[harmonic transition-state theory on rev-vdW-DF2] elementary step Rh(acac)(CO)2* → Rh(acac)(CO)* + CO* on the rhodium (111) surface predosed with 11.4 Al per nm², 1.57 nm² cell, acac: acetylacetonate (remark: this method missed its lab check on clean surfaces' barriers; the surface itself rearranges; a bond is so stretched that an adsorbate may be little more than its pieces; it may split as it lands; the layer has a lower arrangement that the search missed; the search may have missed a lower arrangement of the layer; may be too fast, as any rise to the separated fragments isn't counted): log10(k_1/s⁻¹), forward step, T = 200 °C = 5.0, log10(k_1/s⁻¹), forward step, T = 300 °C = 6.3, log10(k_1/s⁻¹), forward step, T = 400 °C = 7.2
[r²SCAN+rVV10] monoclinic (P21/c) HfO2 with Sr on 6.25% of the cation sites and Mo on 6.25% of the cation sites, stress-free, one quasi-random Hf28Sr2Mo2O64 cell (remark: not checked against measurements): shortest cell edge in the pseudocubic setting = 5.114 Å, intermediate pseudocubic lattice parameter = 5.215 Å, long-axis lattice parameter of the pseudocubic cell = 5.266 Å
[a mean-field microkinetic model on r²SCAN+rVV10//rev-vdW-DF2 (worse than guessing on published processes)] thermal ALD of TiSi2 on Si/Ti-terminated C54-TiSi2(131) (axes a < b < c) from TiCl4, then SiH2I2, doses: 10 Pa for 2 s then 100 Pa for 10 s, with 5 s purges (remark: this model missed its lab check; some by-products' volatility is assumed; no growth of TiSi2; that may be false, as this functional puts deposition too far uphill): net Si atom uptake per ALD cycle at 100 °C = 0.00 atoms/nm², net Ti atom uptake per ALD cycle at 100 °C = 0.00 atoms/nm², net Si atom uptake per ALD cycle at 200 °C = 0.00 atoms/nm², net Ti atom uptake per ALD cycle at 200 °C = 0.00 atoms/nm², net Si atom uptake per ALD cycle at 300 °C = 0.00 atoms/nm², net Ti atom uptake per ALD cycle at 300 °C = 0.00 atoms/nm²
[r²SCAN+rVV10] (0001) surface of β-Si3N4 terminated by OH (6.0 nm⁻²) and NH (6.0 nm⁻²), etch step (*N)2(*NH)Si(OH) + H2O(g) + H2O(g) → (*N)2Si(OH)2···*NH2 + H2O(g) (H2O adding across the Si-N back bond (to *NH), with a second H2O as the proton's relay), cell area 1.50 nm² (remark: the surface is metastable, as it has a lower form): Si-O distance at the transition state (a bond that the reaction forms) = 1.99 Å, O-H distance at the transition state (a bond that the reaction forms) = 1.08 Å, N-H distance at the transition state (a bond that the reaction forms) = 1.25 Å, transition-state O-H bond length, shorter of the two bonds broken = 1.32 Å, transition-state O-H bond length, longer of the two bonds broken = 1.37 Å, lower bound on the wavenumber of the unstable (imaginary) mode at the TS = 1076 cm⁻¹
[PBEsol ΔSCF on r²SCAN+rVV10 geometries] unterminated 4H-SiC(11-20) surface, Br atom (bonded to Si of the surface) of reacted HBr (split into Br (on Si) and H (on C)), surface concentration Γ = 0.93 nm⁻² (remark: its lab check passed, but had no case like this; other products may be lower): BE(Br 3d5/2) relative to E_vac of the surface prior to adsorption (single-line experimental calibration) = 74.22 eV
[HSE06 on r²SCAN geometries] amorphous Ga-Zn oxide (Ga:Zn = 1:5), Zn atom (neighbours O at 1.92, 1.96 and 2.02 Å; nearest metal Zn at 2.76 Å; 4.76 Å from the defect) with the most spin in its sphere at an O vacancy holding one H (charge 0; as H on metal; the missing O was bonded to 4 Zn; nearest metals Zn at 1.8 Å, Zn at 1.9 Å, Zn at 2.1 Å, Zn at 2.4 Å and Zn at 3.6 Å) (remark: not checked against measurements; a learned potential made the glass; the isotropic part lacks core polarization; this form is never the stable one in HSE06): isotropic value of the ⁶⁷Zn hyperfine A tensor = 422 MHz, ⁶⁷Zn HFC tensor principal value of least magnitude = 410 MHz, principal value of A(⁶⁷Zn) with the second-largest magnitude = 411 MHz, zinc-67 principal hyperfine parameter A of largest magnitude = 446 MHz
[r²SCAN on HSE06 geometries] bixbyite Y2O3, hydrogen-zirconium pair (H_i–Zr_Y), charge -1, spin 1/2, on the Y site with 6 O at a mean 2.28 Å, about C1 symmetry, nucleus: Y with 6 O at 2.25 to 2.36 Å, 3.78 Å from the atom with the most spin (remark: hardly checked against measurements for such a metal; the isotropic part lacks core polarization): A_iso(⁸⁹Y) = -1.15 MHz, anisotropic ⁸⁹Y hyperfine parameter b (A∥ = a + 2b) = -1.50 MHz
[LC-ωPBE-D3(BJ)/SMD//B3LYP-D4 with no outer waters] aqueous conversion of [Co(C2H7O7P2)(H2O)4]²⁺ (octahedral, singlet, ligand bound by 2 phosphoryl O, protonated at alcohol O and phosphoryl O ×3) to [Co(C2H7O7P2)(H2O)5]²⁺ (octahedral, quintet, ligand bound by 1 phosphoryl O, protonated at phosphoryl O ×4), balanced by liquid water; ligand, in any protonation state: 1-hydroxyethane-1,1-diphosphonate (remark: not checked against measurements): ΔG° at 25 °C = 33.4 kJ/mol
[DFT (PBEsol)] polar orthorhombic (Pca21) Hf0.25Zr0.75O2 with Mg on 6.25% of the cation sites and compensating vacancies on 3.12% of the O sites, no applied stress, Zr23Hf7Mg2O62 quasirandom supercell (one configuration), homogeneous reversal via polar-spacer layer interchange (remark: the same calculation in r2SCAN+rVV10 missed its lab check; real films switch at far lower fields): homogeneous-switching coercive field from the path's steepest slope, forward = 8.1 MV/cm, intrinsic coercive field from max. dE/dP along the path, backward switching = 3.7 MV/cm
[HSE06 hybrid DFT] interstitial O near the interface of amorphous Al2O3 on amorphous InGaZn4O7, 0.3 Å into the amorphous Al2O3 from interface 2, bonded to 3 Al at charge 0, bonded to 3 Al at charge -2 (remark: one site in one model; the defect moves or rebonds away from this site): spin-only total magnetic moment of the supercell, charge state -2 = 0.00 μ_B, closest-neighbor bond length of the O atom, to Al, charge state -2 = 1.729 Å, IAO partial charge on O (charge state -2) = -0.91 e
[r²SCAN on HSE06 geometries] polar orthorhombic HfO2 [Pca21, no. 29], zirconium-carbon pair (Zr_Hf–C_O), charge -1, spin 1/2, on the O site with 4 Hf at a mean 2.18 Å, about C1 symmetry, nucleus: C with 3 Hf at 2.13 to 2.22 Å and 1 Zr at 2.19 Å, part of the defect and with the most spin (remark: this charge is never the stable one; the electron may be partly the host's own; in a test radical the isotropic part was over 25% off the all-electron value): isotropic ¹³C hyperfine coupling constant = 78.5 MHz, anisotropic ¹³C HFC A_aniso (A∥ = A_iso + 2A_aniso) = 59.8 MHz
[PBEsol on HSE06 geometries] C [Fd-3m], B on C's site next to Sn on C's site, charge 0, spin 1/2, about C3v symmetry, nucleus: C with 3 C at 1.50 to 1.51 Å and 1 Sn at 1.89 Å, 3.16 Å from the atom with the most spin, mean of 3 alike: isotropic ¹³C hyperfine coupling constant = 3.55 MHz, anisotropic ¹³C HFC A_aniso (A∥ = A_iso + 2A_aniso) = 3.94 MHz, net spin within the atom's Voronoi cell = 0.030 electrons
[HISS] α-Al2O3 [R-3c], Mg on Al's site next to interstitial H, net spin 1 μB at charge +1 and 0 μB at charge 0, in a metastable form at charge +1 (remark: one charge is never the lowest (negative U); such values missed their lab check): ħΩ (charge +1, +1/0 configuration coordinate) = 54 meV, Franck–Condon shift d_FC in charge state 0, from the geometry of charge state +1 = 1.89 eV, dimensionless Huang–Rhys coupling constant S for the defect relaxing in charge state 0 from its charge +1 geometry = 28, ħΩ (charge 0, +1/0 configuration coordinate) = 60 meV, emission linewidth at 0 K for electron capture by the +1 charge state = 0.82 eV
[RPBE//rev-vdW-DF2] reaction SiHCl3* → SiHCl2* + Cl* on Si-terminated CoSi2(111) precovered with 2.7 Me-amd per nm², 1.49 nm² cell, Me-amd: N,N'-dimethylacetamidinate (remark: the layer has a lower arrangement that the search missed; the barrier may be too low, as DFT didn't follow the whole path): E_TS relative to the gas-phase reactant = 1.62 eV
[PBEsol (partly with r²SCAN force constants) + T-matrix and Boltzmann transport] Si, manganese on a lattice site (Mn_Si), charge state +1, 2 unpaired electrons, free-carrier scattering neglected, defect concentration 1 × 10²⁰ cm⁻³ (remark: the same calculation in r2SCAN missed its lab check on dopants that give free carriers; leaves out scattering by the defect's spin or reorientation; from a small supercell, whose images affect the defect strongly; sensitive to a small gap between the defect's levels): suppression of the phonon thermal conductivity at room temperature = 50 %, 1/κ_defective − 1/κ_pristine at room temperature = 7.6 m K/kW
[binary-encounter-Bethe (BEB) theory on G0W0 levels//ωB97X-D3(BJ)] gaseous As2H4, name: diarsane (remark: not checked against measurements): k_iz (Maxwellian, T_e = 2 eV) = 5e-16 m³/s, k_iz (Maxwellian, T_e = 3 eV) = 3.6e-15 m³/s, k_iz (Maxwellian, T_e = 5 eV) = 2e-14 m³/s, k_iz (Maxwellian, T_e = 10 eV) = 9.1e-14 m³/s
[RPBE on r²SCAN+rVV10 geometries] one Cs atom on a substrate-free 1T-HfSe2 single layer with an isolated Se vacancy in the upper atomic plane of Se (remark: the same calculation in r2SCAN+rVV10 missed its lab check; may not be converged): transition-state energy for penetration relative to the free atom = 3.62 eV, E_TS for penetration vs. adatom on the pristine sheet = 5.94 eV
[transition-state theory on PBEsol with r²SCAN+rVV10's prefactor] a single Ag adatom on Ir(100) (remark: the same calculation in r2SCAN+rVV10 missed its lab check on barriers): k_hop per path along the easiest direction (T = 25 °C) = 2000 s⁻¹, k_hop per path along the easiest direction (T = 100 °C) = 130000 s⁻¹, k_hop per path along the easiest direction (T = 250 °C) = 1.6e+07 s⁻¹, k_hop per path along the easiest direction (T = 400 °C) = 2.3e+08 s⁻¹
[LC-ωPBE-D3(BJ)/SMD//B3LYP-D4] aqueous cleavage of the Si-Si bond of SiF3-SiH2PH2 (a cluster model of phosphorus-doped silicon) by HF, 3 additional explicit waters, etchant concentration 1 mol/L, associative mechanism, alternative to the lowest-energy path located (remark: this method missed its lab check): ΔG‡(25 °C, largest rise from reactants or any earlier minimum) = 121.3 kJ/mol
[r²SCAN+rVV10] clean AlN(10-10), reaction B(C2H5)3(g) → B(C2H5)2* + C2H5* (dissociative adsorption; B(C2H5)2 goes to the N atom and C2H5 to the Al atom) at two top atoms that face each other across a trough (bare Al and bare N), 1.23 nm² cell (remark: its k-points omit Γ, so the gap may be too wide): position of the slab's highest filled level on the vacuum scale prior to the reaction step = -5.84 eV, lowest unoccupied orbital energy of the unreacted slab on the vacuum scale = -2.42 eV
[RPBE//r²SCAN+rVV10] HfF4(100), ligand transfer F* + BF2Cl → Cl* + BF3, which hands Cl to a top Hf atom (originally bonded to 6 F), 1.52 nm² cell (remark: not checked against measurements): adsorption energy of the reactant in the initial state, negative when bound = 0.67 eV, net reaction energy including product desorption, relative to the separated reactants = -0.20 eV, reaction energy before product desorption, relative to the separated reactants = 0.43 eV, ΔE_des of the gaseous product = -0.63 eV
[DFT-LDA] polar orthorhombic (Pca21) ZrO2 with In on 6.25% of the cation sites and compensating vacancies on 1.56% of the O sites, (111) film at +2% biaxial strain, one quasi-random Zr30In2O63 cell, uniform polarization reversal with oxygen crossing the cation planes, through Pbcm (remark: not checked against measurements): polarisation switching barrier = 170.5 meV per formula unit, ΔE between final and initial polarization states, E_final − E_initial, with dopants kept on their original sites = 13.4 meV per formula unit, switched charge density along c divided by two (P_s) = 70.5 μC cm⁻²
[rev-vdW-DF2] solid Pt(cod)(C4F9)2 (C4F9 has SMILES F[C-](F)C(F)(F)C(F)(F)C(F)(F)F), molecular crystal, space group P-1, Z = 4 in the primitive cell: ρ = 2.440 g/cm³
[HSE06 on r²SCAN+rVV10 geometries] slab model of the orthorhombic Pca21 Hf0.5Zr0.5O2 (101) surface (free-standing, 8 cation layers), polarization parallel to c, Hf and Zr on alternate planes, 1 × (O²⁻ added at the polarization's positive face and O²⁻ taken off at its negative face) per 37 Å² cell (remark: not checked against measurements; includes the effect of the field from its faces' net charge; the bare film is only metastable; it may have no barrier to the lower form; only metastable): energy change relative to the bare film per pair of surface charges added (negative = favorable) = 0.877 eV